First-principles data

| compound | space group | system | theory | remark | result |
|---|---|---|---|---|---|
| 4H-SiC | P63mc | N on C's site next to O on C's site, on the hexagonal site of C and the quasi-cubic site of C, net spin 1 μB at charge 0 and 0 μB at charge -1, in a metastable form at charge -1 | r²SCAN + one-dimensional multiphonon theory with HSE06 coupling | one charge is never the lowest (negative U); one charge would lose its carrier to a band; such values missed their lab check badly, and real capture can be far faster | σ$_n$(T = 300 K) for direct multiphonon capture of an electron at a defect of charge 0 7.7e-18 cm² |
| corundum (Al$_2$O$_3$) | - | substitutional Cu on the Al site, net spin 1 μB at charge +1 and 2 μB at charge 0 | DD-r²SCAN + one-dimensional multiphonon theory with HSE06 coupling | other routes probably dominate; such values missed their lab check badly, and real capture can be far faster | direct NMP hole capture cross section, 300 K, charge state 0 2e-18 cm² |
| α-quartz GeO$_2$ | - | substitutional S on the O site, net spin 1 μB at charge +1 and 0 μB at charge 0 | HISS + one-dimensional multiphonon theory with HSE06 coupling | the same atoms are lower as another defect; such values missed their lab check badly, and real capture can be far faster | direct NMP hole capture cross section, 300 K, charge state 0 1e-19 cm² |
| bixbyite In$_2$O$_3$ | Ia$\bar{3}$, cubic | H–C defect pair ($\mathrm{H_{i}}$–$\mathrm{C_{O}}$), net spin 0 μB at charge +3 and 1 μB at charge +2, in a metastable form at charge +3 | HISS + one-dimensional multiphonon theory with HSE06 coupling | it has rearranged away from the named sites; one charge is never the lowest (negative U); from an extrapolated curve; other routes probably dominate; such values missed their lab check badly, and real capture can be far faster | σ$_n$(T = 300 K) for direct multiphonon capture of an electron at a defect of charge +3 2e-15 cm² |
| β-Si$_3$N$_4$ | - | Si–Al defect pair ($\mathrm{Si_{N}}$–$\mathrm{Al_{Si}}$), on the N site with 3 Si neighbours at a mean 1.74 Å, net spin 0 μB at charge 0 and 1 μB at charge -1, in a metastable form at charge 0 | DD-r²SCAN + one-dimensional multiphonon theory with HSE06 coupling | a lower electronic state was found; one charge is never the lowest (negative U); the pair isn't bound at some charges; from an extrapolated curve; other routes probably dominate; depends on where the coupling is taken; such values missed their lab check badly, and real capture can be far faster | direct NMP hole capture cross section, 300 K, charge state -1 2.4e-23 cm² |
| diamond cubic Si | - | S–Au defect pair ($\mathrm{S_{Si}}$–$\mathrm{Au_{Si}}$), net spin 1 μB at charge 0 and 0 μB at charge -1 | DD-r²SCAN + one-dimensional multiphonon theory with HSE06 coupling | such values missed their lab check badly, and real capture can be far faster | σ$_n$(T = 300 K) for direct multiphonon capture of an electron at a defect of charge 0 3.6e-15 cm² |
| tetragonal SrTiO$_3$ | I4/mcm, tetragonal | substitutional Ru on the Ti site, net spin 2 μB at charge 0 and 1 μB at charge -1 | HSE06 + one-dimensional multiphonon theory | the carrier changes its orbital on the way; depends on the cell's size; may include a distortion of the host itself; from an extrapolated curve; such values missed their lab check badly, and real capture can be far faster | σ$_n$(T = 300 K) for direct multiphonon capture of an electron at a defect of charge 0 5e-15 cm²; σ$_n$(T = 150 K) for direct multiphonon capture of an electron at a defect of charge 0 7e-15 cm²; σ$_n$(T = 450 K) for direct multiphonon capture of an electron at a defect of charge 0 4.1e-15 cm²; electron trapping coefficient at 300 K via direct multiphonon emission, trap charge state 0 prior to capture 5.8e-08 cm³/s; local Arrhenius activation energy of the electron-capture cross-section σ$_n$ at about 300 K, trap charge 0 before capture -0.01 eV |
| zinc-blende SiGe | - | vacancy–Sb defect pair ($\mathrm{v_{Si}}$–$\mathrm{Sb_{Si}}$), an ordered alloy, net spin 1 μB at charge 0 and 2 μB at charge -1 | HSE06 + one-dimensional multiphonon theory | the same atoms are lower as another defect; the spin is unsure; from an extrapolated curve; other routes probably dominate; such values missed their lab check badly, and real capture can be far faster | σ$_n$(T = 300 K) for direct multiphonon capture of an electron at a defect of charge 0 2.1e-22 cm²; σ$_n$(T = 450 K) for direct multiphonon capture of an electron at a defect of charge 0 2.2e-20 cm²; electron trapping coefficient at 300 K via direct multiphonon emission, trap charge state 0 prior to capture 4.2e-15 cm³/s; local Arrhenius activation energy of the electron-capture cross-section σ$_n$ at about 300 K, trap charge 0 before capture 0.33 eV; direct NMP hole capture cross section, 300 K, charge state -1 2.7e-18 cm²; direct NMP hole capture cross section, 150 K, charge state -1 5.4e-22 cm² |
| B1 MgO | - | substitutional C on the O site, net spin 0 μB at charge +4 and 1 μB at charge +3 | HSE06 + one-dimensional multiphonon theory | it has rearranged away from the named sites; one charge is never the lowest (negative U); an unsure charge correction; the carrier changes its orbital on the way; from an extrapolated curve; near or past the s-wave limit, so it only shows fast capture; such values missed their lab check badly, and real capture can be far faster | σ$_n$(T = 300 K) for direct multiphonon capture of an electron at a defect of charge +4 3e-12 cm²; σ$_n$(T = 150 K) for direct multiphonon capture of an electron at a defect of charge +4 6.4e-12 cm²; σ$_n$(T = 450 K) for direct multiphonon capture of an electron at a defect of charge +4 1.8e-12 cm²; electron trapping coefficient at 300 K via direct multiphonon emission, trap charge state +4 prior to capture 5.9e-05 cm³/s; local Arrhenius activation energy of the electron-capture cross-section σ$_n$ at about 300 K, trap charge +4 before capture -0.03 eV |
| monoclinic HfO2 | P21/c | F on O's site next to Ti on Hf's site, on the O site with 3 Hf neighbours at a mean 2.08 Å, net spin 1 μB at charge 0 and 2 μB at charge -1 | HISS + one-dimensional multiphonon theory with HSE06 coupling | from an extrapolated curve; such values missed their lab check badly, and real capture can be far faster | σ$_n$(T = 300 K) for direct multiphonon capture of an electron at a defect of charge 0 1.7e-14 cm² |
| wurtzite AlN | P6$_3$mc, hexagonal | vacancy–Ca defect pair ($\mathrm{v_{Al}}$–$\mathrm{Ca_{Al}}$), net spin 1 μB at charge -1 and 2 μB at charge -2, in a metastable form at charge -2 | HSE06 + one-dimensional multiphonon theory | a lower electronic state was found; the pair isn't bound at some charges; from an extrapolated curve; such values missed their lab check badly, and real capture can be far faster | σ$_n$(T = 300 K) for direct multiphonon capture of an electron at a defect of charge -1 2.8e-16 cm²; σ$_n$(T = 150 K) for direct multiphonon capture of an electron at a defect of charge -1 6.8e-17 cm²; σ$_n$(T = 450 K) for direct multiphonon capture of an electron at a defect of charge -1 5.1e-16 cm²; electron trapping coefficient at 300 K via direct multiphonon emission, trap charge state -1 prior to capture 6e-09 cm³/s; local Arrhenius activation energy of the electron-capture cross-section σ$_n$ at about 300 K, trap charge -1 before capture 0.04 eV |
| wurtzite GaN | P6$_3$mc, hexagonal | Zn–Li defect pair ($\mathrm{Zn_{Ga}}$–$\mathrm{Li_{Ga}}$), net spin 1 μB at charge 0 and 2 μB at charge -1, in a metastable form at charge -1 | HISS + one-dimensional multiphonon theory with HSE06 coupling | such values missed their lab check badly, and real capture can be far faster | σ$_n$(T = 300 K) for direct multiphonon capture of an electron at a defect of charge 0 3.3e-14 cm² |
| A-type La$_2$O$_3$ | - | substitutional Sn on the La site, net spin 1 μB at charge 0 and 0 μB at charge -1 | HISS + one-dimensional multiphonon theory with HSE06 coupling | one charge is never the lowest (negative U); other routes probably dominate; such values missed their lab check badly, and real capture can be far faster | σ$_n$(T = 300 K) for direct multiphonon capture of an electron at a defect of charge 0 8.2e-22 cm² |
| anatase TiO$_2$ | I4$_1$/amd, tetragonal | substitutional Sc on the Ti site, net spin 1 μB at charge 0 and 0 μB at charge -1 | HISS + one-dimensional multiphonon theory with HSE06 coupling | the same atoms are lower as another defect; the carrier changes its orbital on the way; the host also self-traps holes; from an extrapolated curve; near or past the s-wave limit, so it only shows fast capture; such values missed their lab check badly, and real capture can be far faster | direct NMP hole capture cross section, 300 K, charge state -1 4.4e-14 cm² |
| ZrSiO$_4$ | I4$_1$/amd, tetragonal | substitutional P on the Si site, net spin 0 μB at charge +1 and 1 μB at charge 0 | HSE06 + one-dimensional multiphonon theory | one charge is never the lowest (negative U); from an extrapolated curve; near or past the s-wave limit, so it only shows fast capture; such values missed their lab check badly, and real capture can be far faster | σ$_n$(T = 300 K) for direct multiphonon capture of an electron at a defect of charge +1 1.8e-13 cm²; σ$_n$(T = 150 K) for direct multiphonon capture of an electron at a defect of charge +1 3.7e-13 cm²; σ$_n$(T = 450 K) for direct multiphonon capture of an electron at a defect of charge +1 1.1e-13 cm²; electron trapping coefficient at 300 K via direct multiphonon emission, trap charge state +1 prior to capture 1e-06 cm³/s; local Arrhenius activation energy of the electron-capture cross-section σ$_n$ at about 300 K, trap charge +1 before capture -0.03 eV |
| InGaZnO4 | P2/m | N on O's site next to Sn on Ga's site, with its cations ordered, on the O site with 2 Ga + 2 Zn neighbours at a mean 2.03 Å, net spin 1 μB at charge +3 and 0 μB at charge +2 | HSE06 + one-dimensional multiphonon theory | one charge is never the lowest (negative U); the pair isn't bound at some charges; the repulsion is overstated; such values missed their lab check badly, and real capture can be far faster | direct NMP hole capture cross section, 300 K, charge state +2 2.1e-22 cm²; direct NMP hole capture cross section, 450 K, charge state +2 3.1e-21 cm²; hole capture coefficient C$_p$ at 300 K by direct multiphonon capture, initial charge state +2 1.7e-15 cm³/s; apparent activation energy E$_σ$ for hole capture at charge +2, from the cross-section near 300 K 0.19 eV |
| c-BN | - | substitutional Mn on the B site, net spin 4 μB at charge 0 and 5 μB at charge -1 | HSE06 + one-dimensional multiphonon theory | from an extrapolated curve; other routes probably dominate; such values missed their lab check badly, and real capture can be far faster | direct NMP hole capture cross section, 300 K, charge state -1 4.3e-23 cm²; direct NMP hole capture cross section, 150 K, charge state -1 6.8e-23 cm²; direct NMP hole capture cross section, 450 K, charge state -1 5.4e-23 cm²; hole capture coefficient C$_p$ at 300 K by direct multiphonon capture, initial charge state -1 4.9e-16 cm³/s; apparent activation energy E$_σ$ for hole capture at charge -1, from the cross-section near 300 K 0.00 eV |
| cubic Y$_2$O$_3$ | Ia$\bar{3}$, cubic | substitutional Zn on the Y site, on the Y site with 6 O neighbours at a mean 2.28 Å, net spin 1 μB at charge -2 and 0 μB at charge -3 | r²SCAN + one-dimensional multiphonon theory with HSE06 coupling | it has rearranged away from the named sites; one charge is never the lowest (negative U); such values missed their lab check badly, and real capture can be far faster | σ$_n$(T = 300 K) for direct multiphonon capture of an electron at a defect of charge -2 4.4e-21 cm² |
| monoclinic ZrO2 | P21/c | interstitial C, net spin 1 μB at charge +3 and 0 μB at charge +2, in a metastable form at charge +3 | r²SCAN + one-dimensional multiphonon theory with HSE06 coupling | one charge is never the lowest (negative U); the host also self-traps holes; the repulsion is overstated; such values missed their lab check badly, and real capture can be far faster | direct NMP hole capture cross section, 300 K, charge state +2 7.2e-21 cm² |
| sphalerite (ZnS) | - | H at an interstitial site, net spin 0 μB at charge +1 and 1 μB at charge 0 | HISS + one-dimensional multiphonon theory with HSE06 coupling | a lower electronic state was found; one charge is never the lowest (negative U); one vibration describes it poorly; from an extrapolated curve; other routes probably dominate; such values missed their lab check badly, and real capture can be far faster | σ$_n$(T = 300 K) for direct multiphonon capture of an electron at a defect of charge +1 2.4e-17 cm² |
| sphalerite ZnTe | - | missing Zn atom, net spin 1 μB at charge -1 and 0 μB at charge -2 | HSE06 + one-dimensional multiphonon theory | from an extrapolated curve; other routes probably dominate; such values missed their lab check badly, and real capture can be far faster | direct NMP hole capture cross section, 300 K, charge state -2 1.8e-16 cm²; direct NMP hole capture cross section, 150 K, charge state -2 3.1e-18 cm²; direct NMP hole capture cross section, 450 K, charge state -2 1.7e-15 cm²; hole capture coefficient C$_p$ at 300 K by direct multiphonon capture, initial charge state -2 2.5e-09 cm³/s; apparent activation energy E$_σ$ for hole capture at charge -2, from the cross-section near 300 K 0.16 eV |
| 3C-GaP | - | substitutional Pt on the Ga site, net spin 1 μB at charge 0 and 0 μB at charge -1 | HISS + one-dimensional multiphonon theory with HSE06 coupling | the spin is unsure; a lower electronic state was found; from an extrapolated curve; other routes probably dominate; such values missed their lab check badly, and real capture can be far faster | direct NMP hole capture cross section, 300 K, charge state -1 1.4e-21 cm² |
| zinc-blende GaAs | F-43m | Ga on As's site next to interstitial H, net spin 1 μB at charge 0 and 0 μB at charge -1 | DD-r²SCAN + one-dimensional multiphonon theory with HSE06 coupling | from an extrapolated curve; other routes probably dominate; such values missed their lab check badly, and real capture can be far faster | direct NMP hole capture cross section, 300 K, charge state -1 1.3e-15 cm² |
| sinoite (Si$_2$N$_2$O) | - | substitutional Fe on the Si site, net spin 4 μB at charge 0 and 5 μB at charge -1 | r²SCAN + one-dimensional multiphonon theory with HSE06 coupling | from an extrapolated curve; near or past the s-wave limit, so it only shows fast capture; such values missed their lab check badly, and real capture can be far faster | direct NMP hole capture cross section, 300 K, charge state -1 1.3e-13 cm² |